Relaxed structures from a DFT study of CH2CHCH adsorbed on Al/Rh-terminated RhAl(110) precovered with 11.9 Al per nm²

They can include metastable forms and reference structures, such as a clean host or a free molecule. Learned potentials proposed many of the starting structures, and made any amorphous part.

A slab (Al44C3H4Rh32), relaxed in rev-vdW-DF2 with the first 32 atoms held:
83
Lattice="10.3569 0 0 -3.4523 9.7646 0 0 0 25" pbc="T T F"
Rh 0.863 1.221 6
Al 3.452 1.221 6
Rh 6.042 1.221 6
Al 8.631 1.221 6
Al 0 3.662 6
Rh 2.589 3.662 6
Al 5.178 3.662 6
Rh 7.768 3.662 6
Rh -0.863 6.103 6
Al 1.726 6.103 6
Rh 4.315 6.103 6
Al 6.905 6.103 6
Al -1.726 8.544 6
Rh 0.863 8.544 6
Al 3.452 8.544 6
Rh 6.042 8.544 6
Al 0 0 8.114
Rh 2.589 0 8.114
Al 5.178 0 8.114
Rh 7.768 0 8.114
Rh -0.863 2.441 8.114
Al 1.726 2.441 8.114
Rh 4.315 2.441 8.114
Al 6.905 2.441 8.114
Al -1.726 4.882 8.114
Rh 0.863 4.882 8.114
Al 3.452 4.882 8.114
Rh 6.042 4.882 8.114
Rh -2.589 7.324 8.114
Al 0 7.324 8.114
Rh 2.589 7.324 8.114
Al 5.179 7.324 8.114
Rh 0.846 1.223 10.214
Al 3.454 1.221 10.188
Rh 6.073 1.199 10.23
Rh 7.78 3.648 10.222
Al 0.001 3.658 10.213
Rh 2.582 3.67 10.176
Al 5.182 3.657 10.19
Rh -0.871 6.11 10.217
Al 1.737 6.118 10.217
Rh 4.313 6.112 10.221
Al 6.914 6.109 10.237
Al -1.74 8.527 10.231
Rh 0.878 8.539 10.219
Al 8.626 1.213 10.263
Al 3.457 8.552 10.263
Rh 6.021 8.558 10.256
Rh 4.303 2.448 12.219
Rh 2.597 0.006 12.268
Rh 6.033 4.838 12.296
Rh 0.895 4.887 12.269
Al 0.049 -0.001 12.391
Rh -0.83 2.45 12.38
Al 1.752 2.442 12.384
Al 6.918 2.452 12.419
Al -1.725 4.878 12.379
Al 3.463 4.858 12.39
Al 0.003 7.333 12.39
Rh 2.614 7.318 12.396
Al 5.196 7.267 12.369
Rh 7.769 7.298 12.389
Al 1.702 9.741 12.399
Rh 7.742 0.026 12.524
Al 3.465 1.206 14.394
Al 5.23 3.572 14.447
Al 0.02 3.745 14.399
Al 1.71 6.097 14.431
Al 8.903 1.258 14.455
Al 6.803 5.732 14.505
Al 3.611 8.248 14.522
Al -1.503 8.787 14.493
Al 6.34 8.289 14.738
Al 6.05 1.1 14.771
Al -0.999 6.224 14.925
Al 2.616 3.658 15.01
C 3.08 9.296 16.174
C 8.497 1.167 16.452
H 2.168 8.943 16.677
C 7.201 0.541 16.847
H 9.336 0.568 16.863
H 8.589 2.17 16.899
H 6.748 0.922 17.774

A slab (Al44C3H4Rh32), relaxed in rev-vdW-DF2 with the first 32 atoms held:
83
Lattice="10.3569 0 0 -3.4523 9.7646 0 0 0 25" pbc="T T F"
Rh 0.863 1.221 6
Al 3.452 1.221 6
Rh 6.042 1.221 6
Al 8.631 1.221 6
Al 0 3.662 6
Rh 2.589 3.662 6
Al 5.178 3.662 6
Rh 7.768 3.662 6
Rh -0.863 6.103 6
Al 1.726 6.103 6
Rh 4.315 6.103 6
Al 6.905 6.103 6
Al -1.726 8.544 6
Rh 0.863 8.544 6
Al 3.452 8.544 6
Rh 6.042 8.544 6
Al 0 0 8.114
Rh 2.589 0 8.114
Al 5.178 0 8.114
Rh 7.768 0 8.114
Rh -0.863 2.441 8.114
Al 1.726 2.441 8.114
Rh 4.315 2.441 8.114
Al 6.905 2.441 8.114
Al -1.726 4.882 8.114
Rh 0.863 4.882 8.114
Al 3.452 4.882 8.114
Rh 6.042 4.882 8.114
Rh -2.589 7.324 8.114
Al 0 7.324 8.114
Rh 2.589 7.324 8.114
Al 5.179 7.324 8.114
Rh 0.881 1.213 10.222
Al 8.629 1.21 10.237
Rh 2.62 3.639 10.229
Al 0.006 3.66 10.19
Rh 7.759 3.661 10.221
Rh -0.874 6.107 10.176
Al 1.727 6.101 10.188
Rh 4.325 6.091 10.219
Al 6.894 6.088 10.218
Al -1.723 8.544 10.214
Rh 6.032 8.549 10.217
Rh 0.855 8.559 10.214
Al 3.464 8.563 10.231
Al 3.458 1.227 10.262
Rh 6.022 1.235 10.255
Al 5.173 3.654 10.263
Rh 0.853 4.891 12.219
Rh -0.824 2.463 12.296
Rh 2.587 7.313 12.268
Rh 7.775 7.292 12.27
Al 0.005 0.001 12.379
Rh 7.792 0.006 12.389
Al 1.721 2.425 12.418
Al 6.964 2.442 12.368
Al -1.7 4.88 12.39
Al 3.466 4.912 12.4
Rh 6.055 4.86 12.396
Al 0.008 7.299 12.384
Al 5.17 7.317 12.391
Rh -0.859 9.73 12.38
Al 1.744 9.719 12.391
Rh 4.283 2.456 12.52
Al 0.104 3.643 14.447
Al 1.746 6.093 14.394
Al 6.904 6.118 14.432
Al -1.798 8.499 14.4
Al 3.514 0.952 14.454
Al 8.95 1.44 14.505
Al 5.509 3.608 14.521
Al 3.295 8.252 14.493
Al 6.386 1.024 14.74
Al 2.707 3.69 14.773
Al 5.881 8.632 14.925
Al -0.851 6.08 15.009
C 4.348 3.756 16.177
C 3.46 1.359 16.451
H 4.381 4.733 16.68
H 4.298 0.761 16.866
H 2.54 0.942 16.892
C 3.624 2.788 16.852
H 3.123 3.084 17.786

A slab (Al44C3H4Rh32), relaxed in rev-vdW-DF2 with the first 32 atoms held:
83
Lattice="10.3569 0 0 -3.4523 9.7646 0 0 0 25" pbc="T T F"
Rh 0.863 1.221 6
Al 3.452 1.221 6
Rh 6.042 1.221 6
Al 8.631 1.221 6
Al 0 3.662 6
Rh 2.589 3.662 6
Al 5.178 3.662 6
Rh 7.768 3.662 6
Rh -0.863 6.103 6
Al 1.726 6.103 6
Rh 4.315 6.103 6
Al 6.905 6.103 6
Al -1.726 8.544 6
Rh 0.863 8.544 6
Al 3.452 8.544 6
Rh 6.042 8.544 6
Al 0 0 8.114
Rh 2.589 0 8.114
Al 5.178 0 8.114
Rh 7.768 0 8.114
Rh -0.863 2.441 8.114
Al 1.726 2.441 8.114
Rh 4.315 2.441 8.114
Al 6.905 2.441 8.114
Al -1.726 4.882 8.114
Rh 0.863 4.882 8.114
Al 3.452 4.882 8.114
Rh 6.042 4.882 8.114
Rh -2.589 7.324 8.114
Al 0 7.324 8.114
Rh 2.589 7.324 8.114
Al 5.179 7.324 8.114
Rh 0.84 1.238 10.222
Al 3.452 1.224 10.199
Rh 6.059 1.211 10.204
Al 8.629 1.215 10.236
Al -0.002 3.668 10.236
Rh 2.581 3.668 10.206
Al 5.18 3.656 10.195
Rh 7.777 3.653 10.221
Rh -0.865 6.109 10.236
Al 1.728 6.113 10.22
Rh 4.316 6.1 10.208
Al 6.904 6.11 10.245
Al -1.741 8.537 10.242
Al 3.455 8.545 10.225
Rh 6.048 8.543 10.239
Rh 0.859 8.55 10.21
Rh 2.569 0.043 12.29
Rh 7.754 0.001 12.343
Rh 4.341 2.429 12.259
Rh 5.995 4.842 12.316
Rh 0.868 4.905 12.343
Rh 2.592 7.332 12.325
Al 0.006 0.021 12.418
Al 6.907 2.445 12.399
Rh 9.481 2.449 12.413
Al 1.731 2.474 12.38
Al 3.43 4.873 12.391
Al 8.569 4.892 12.355
Al 5.159 7.275 12.383
Rh 7.752 7.316 12.412
Al 0 7.387 12.393
Al 1.701 9.742 12.414
Al -0.165 3.83 14.334
Al 3.428 1.278 14.415
Al 8.622 1.228 14.474
Al 5.103 3.611 14.461
Al 6.775 5.743 14.522
Al 1.777 6.253 14.475
Al 3.468 8.415 14.495
Al -1.607 8.848 14.494
Al 6.191 8.29 14.802
Al 5.988 1.106 14.934
Al -1.014 6.338 14.861
Al 2.508 3.803 15.318
H 0.822 1.205 15.749
C 0.712 3.311 16.138
C 0.187 2.002 16.177
C 9.236 1.58 16.54
H 0.221 4.03 16.814
H 9.134 0.564 16.936
H 8.577 2.315 17.017

A slab (Al44C3H4Rh32), relaxed in rev-vdW-DF2 with the first 32 atoms held:
83
Lattice="10.3569 0 0 -3.4523 9.7646 0 0 0 25" pbc="T T F"
Rh 0.863 1.221 6
Al 3.452 1.221 6
Rh 6.042 1.221 6
Al 8.631 1.221 6
Al 0 3.662 6
Rh 2.589 3.662 6
Al 5.178 3.662 6
Rh 7.768 3.662 6
Rh -0.863 6.103 6
Al 1.726 6.103 6
Rh 4.315 6.103 6
Al 6.905 6.103 6
Al -1.726 8.544 6
Rh 0.863 8.544 6
Al 3.452 8.544 6
Rh 6.042 8.544 6
Al 0 0 8.114
Rh 2.589 0 8.114
Al 5.178 0 8.114
Rh 7.768 0 8.114
Rh -0.863 2.441 8.114
Al 1.726 2.441 8.114
Rh 4.315 2.441 8.114
Al 6.905 2.441 8.114
Al -1.726 4.882 8.114
Rh 0.863 4.882 8.114
Al 3.452 4.882 8.114
Rh 6.042 4.882 8.114
Rh -2.589 7.324 8.114
Al 0 7.324 8.114
Rh 2.589 7.324 8.114
Al 5.179 7.324 8.114
Rh 0.848 1.233 10.21
Al 3.456 1.222 10.232
Rh 6.037 1.212 10.228
Al 8.622 1.215 10.234
Al 5.175 3.642 10.236
Al 0.006 3.672 10.221
Rh 2.604 3.653 10.213
Rh 7.775 3.656 10.214
Rh -0.865 6.109 10.214
Al 1.732 6.119 10.213
Rh 4.325 6.096 10.219
Al 6.905 6.1 10.224
Al -1.735 8.537 10.217
Rh 6.026 8.549 10.216
Rh 0.863 8.551 10.221
Al 3.452 8.553 10.241
Al 6.906 2.42 12.339
Rh 0.901 4.906 12.292
Rh 7.732 7.312 12.329
Rh 2.598 7.353 12.342
Rh -0.886 9.755 12.304
Al 0.018 0 12.352
Rh 7.789 0.018 12.395
Al 1.715 2.438 12.374
Rh 4.307 2.436 12.401
Rh -0.864 2.468 12.372
Rh 6.049 4.843 12.351
Al -1.718 4.897 12.389
Al 3.461 4.906 12.362
Al -0.005 7.338 12.399
Al 5.156 7.295 12.393
Al 5.16 0.006 12.457
Al 8.852 1.208 14.395
Al 0.013 3.723 14.376
Al 5.252 3.685 14.423
Al 6.891 5.982 14.448
Al -1.734 8.601 14.445
Al 3.074 1.149 14.494
Al 1.763 6.224 14.461
Al 3.356 8.485 14.533
Al 2.59 3.713 14.931
Al 6.007 8.389 14.905
Al -0.867 6.149 15.023
Al 5.455 0.85 15.329
C 6.101 2.618 16.081
C 8.444 1.748 16.353
C 7.423 2.755 16.508
H 8.074 0.753 16.662
H 5.423 3.256 16.682
H 9.392 1.977 16.858
H 7.708 3.673 17.046

A slab (Al44C3H4Rh32), relaxed in rev-vdW-DF2 with the first 32 atoms held:
83
Lattice="10.3569 0 0 -3.4523 9.7646 0 0 0 25" pbc="T T F"
Rh 0.863 1.221 6
Al 3.452 1.221 6
Rh 6.042 1.221 6
Al 8.631 1.221 6
Al 0 3.662 6
Rh 2.589 3.662 6
Al 5.178 3.662 6
Rh 7.768 3.662 6
Rh -0.863 6.103 6
Al 1.726 6.103 6
Rh 4.315 6.103 6
Al 6.905 6.103 6
Al -1.726 8.544 6
Rh 0.863 8.544 6
Al 3.452 8.544 6
Rh 6.042 8.544 6
Al 0 0 8.114
Rh 2.589 0 8.114
Al 5.178 0 8.114
Rh 7.768 0 8.114
Rh -0.863 2.441 8.114
Al 1.726 2.441 8.114
Rh 4.315 2.441 8.114
Al 6.905 2.441 8.114
Al -1.726 4.882 8.114
Rh 0.863 4.882 8.114
Al 3.452 4.882 8.114
Rh 6.042 4.882 8.114
Rh -2.589 7.324 8.114
Al 0 7.324 8.114
Rh 2.589 7.324 8.114
Al 5.179 7.324 8.114
Rh 0.846 1.22 10.219
Al 3.449 1.225 10.22
Rh 6.059 1.209 10.248
Rh 7.775 3.645 10.222
Al -0.001 3.657 10.203
Rh 2.586 3.665 10.19
Al 5.171 3.653 10.218
Rh -0.852 6.098 10.186
Al 1.739 6.113 10.197
Rh 4.316 6.118 10.225
Al 6.912 6.104 10.215
Al -1.731 8.534 10.211
Rh 0.874 8.549 10.227
Rh 6.01 8.561 10.247
Al 8.619 1.217 10.255
Al 3.454 8.559 10.255
Rh 0.88 4.899 12.25
Rh 4.282 2.447 12.297
Rh 6.037 4.869 12.297
Rh -2.545 7.289 12.28
Rh -0.888 9.756 12.308
Al 5.141 0.008 12.429
Al 1.731 2.43 12.391
Rh -0.842 2.468 12.363
Al 6.901 2.459 12.448
Al 3.47 4.881 12.404
Al 8.621 4.883 12.387
Al -0.004 7.338 12.391
Rh 2.587 7.312 12.354
Al 5.219 7.321 12.428
Al 6.902 9.722 12.382
Rh 7.747 0.022 12.502
Al 8.977 1.264 14.417
Al 0.037 3.768 14.385
Al 6.806 6.025 14.425
Al 1.678 6.079 14.426
Al 3.354 8.371 14.424
Al 3.388 1.061 14.458
Al 5.298 3.71 14.456
Al -1.858 8.711 14.455
Al 5.961 1.238 14.955
Al 2.675 3.603 14.954
Al -0.941 6.226 14.963
Al 6.023 8.315 15.344
C 4.253 8.683 16.189
C 7.29 0.342 16.428
C 8.424 1.342 16.357
H 8.106 2.372 16.593
H 9.266 1.061 17.019
H 3.942 7.958 16.956
H 6.607 0.454 17.293
